Q: What does r2SCAN+rVV10 give for BaNiO2 (#63)?
A: The ΔEf is -2.01 eV atom⁻¹.